Compound, Symmetry, Case, Theory, Remark, Result
La2Tc3O9, "P-3c1, trigonal", (0001) slab, r²SCAN, may be polar, surface energy 1.6 J/m²
Fe3Ni3Sb4, "P2/m, monoclinic", -, r2SCAN+rVV10, the magnetic order is undecided, magnetic moment per atom 0.8 Bohr magnetons per atom
K2TlBi2F10, P4/mbm, (001) surface, r²SCAN, -, E_vac − E_VBM 6.7 eV
Zn3RuO5, "Pmma, orthorhombic", -, r2SCAN+U, -, E_form -1.5 eV per atom
TlH3Br4, R-3c, (01-15) surface, r2SCAN+rVV10, -, surface energy 0.2 J/m²
GaRuO4, "I-4m2, tetragonal", -, r²SCAN, -, mass density 5.62 g cm⁻³; energy above the lowest-energy combination of other phases 92 meV/atom; cohesive energy (E_coh) 4.80 eV per atom
YCoGaTe5, "C2/m, monoclinic", -, r2SCAN+rVV10, -, E_form -0.7 eV per atom
NbV5C3, "C2/m, monoclinic", (111) slab, r²SCAN, -, work function Φ 4.2 eV